GdYCu2O2S2 [P4mm] by r2SCAN shifted to the HSE06 gap => refractive index n (λ → ∞) 2.50, ε∞ 6.25, n(589 nm) 2.64, static electronic birefringence 0.102, birefringence at 589 nm 0.137, absorption threshold for vertical transitions at α = 1 μm⁻¹ 2.79 eV